crystal, symmetry, case, theory, remark, mean electron mass [electron masses]
Cu3AgCd2Si2Se8, C2, -, OFR2, -, 0.08
Sr4PSbICl, "P-1, #2", P-1 ordered phase, SG4, -, 0.40
Mg4SSe2Te, "C222, #21", -0.8% [001] uniaxial strain, PBEsol, -, 0.20
C6H6F8O6, "C2/c, #15", -, rVV10, -, 3.33
akimotoite (MgSiO3), R-3, -, AK13, -, 0.47
PtNiK4Se4, "Cm, #8", -, PBEsol, -, 0.76
AlZnPSe, "R3m, #160", -, optPBE-vdW, -, 0.14
PdTl2F3Br, "Amm2, #38", "+4.5% shear, axes [001] and [100]", vdW-DF-cx, -, 0.92
Si2H2Cl4, "P21/c, #14", in the unit cell of Ge2H2Cl4, LDA, doubtful, 1.27
AlRbSe2O8, "P-3m1, #164", at 8 gigapascals, PBEsol+D3, -, 0.49
CI3F3Si, "C2/m, #12", -, r2SCAN+D3(BJ), -, 1.14
Ti3Pt3Ge2Si, Imm2, +0.8% biaxial strain in the (001) plane, PBEsol, doubtful, 0.53
RbSeO2F, "P21/m, #11", "biaxial ε∥ = -0.8%, (001) plane", HSE06, doubtful, 1.11
C6H4S4, P-1, at 4.5 GPa, MVS, doubtful, 1.92
KNa4I5, "R-3m, #166", in the unit cell of Na4AgI5, PBEsol, -, 0.26
AsCl5, "P21/c, #14", -, rVV10, -, 0.79